| Formula | Space group | Method | Remark | ΔHf [eV per atom] |
|---|---|---|---|---|
| monoclinic MgAgGaSe3 | Cm, monoclinic | PBEsol | - | -0.7 |
| tetragonal BeNa2SiSe4 | I-4, tetragonal | PBEsol | - | -0.8 |
| cubic MgScIrSi | F-43m, cubic | MACE-MPA-0 (machine-learned potential) | - | -0.5 |
| tetragonal ordered NiS0.5Te0.5 | P-4m2, tetragonal | PET-OMat-S (machine-learned potential) | - | -0.3 |
| cubic CuInAl4O8 | F-43m, cubic | r²SCAN | - | -2.7 |
| monoclinic CaTaVO6 | Cm, monoclinic | PBEsol | - | -2.9 |
| monoclinic Ac4N2Te3 | C2/m, monoclinic | r²SCAN | - | -1.8 |
| cubic Ba2ScSnO6 | Fm-3m, cubic | PBEsol | - | -2.6 |
| trigonal TiSn2S6 | P-31m, trigonal | LDA | doubtful: it includes the strain energy of another functional's geometry | -0.7 |
| tetragonal MgTi2Pd3 | P4/mmm, tetragonal | PBEsol | - | -0.6 |
| hexagonal BaCaCO3F2 | P6_3/mmc, hexagonal | r²SCAN | - | -3.1 |
| cubic ZnNi2Sb | Fm-3m, cubic | LDA | - | -0.1 |
| BaLa3Pd | Pm-3m | HSE06 | doubtful: it includes the strain energy of another functional's geometry | -0.2 |
| LaYBi2 | R-3m | HSE06 | - | -1.2 |
| rhombohedral ordered Al0.5Ga0.5As0.5Sb0.5 | R3m, rhombohedral | r²SCAN | - | -0.3 |
| rhombohedral Na4BaBi2 | R-3m, rhombohedral | PBEsol+D3(BJ) | - | -0.6 |
| cubic AlRhPdZn | F-43m, cubic | WC | - | -0.8 |
| hexagonal VSn | P6/mmm, hexagonal | PET-OMat-S (machine-learned potential) | - | -0.1 |
| cubic GaTaO4 | F-43m, cubic | MACE-MPA-0 (machine-learned potential) | - | -2.5 |
| tetragonal VMnAl | I4mm, tetragonal | PBEsol | - | -0.3 |
| D022 NbAl3 | - | PBEsol | - | -0.4 |
| monoclinic Sr2YAlAg2Se6 | Cm, monoclinic | r2SCAN-L | doubtful: it includes the strain energy of another functional's geometry | -1.3 |
| monoclinic K2HgCl4 | C2/m, monoclinic | r²SCAN | - | -1.6 |
| rhombohedral CaAuZn2 | R3m, rhombohedral | MS0 | - | -0.5 |
| rhombohedral PbZnS2 | R-3m, rhombohedral | PET-OMat-S (machine-learned potential) | - | -0.5 |
| tetragonal Ti5Pt3 | P4/mmm, tetragonal | vdW-DF2 | - | -0.7 |
| cubic Ba2TlTaO6 | Fm-3m, cubic | LAK | - | -2.7 |
| monoclinic ordered SbSI0.75Cl0.25 | Cm, monoclinic | PET-OMat-S+D3(BJ) (machine-learned potential) | - | -0.5 |
| CaLaAuCu | P3m1 | r²SCAN | - | -0.4 |
| orthorhombic ordered Hf0.25Zr0.75Pd2 | Immm, orthorhombic | PBEsol | - | -0.8 |
| orthorhombic YAl2GaN4 | Pmm2, orthorhombic | HSE06 | - | -1.1 |
| Ni5SiAs | P4/mmm | SevenNet-l3i5 (machine-learned potential) | - | -0.4 |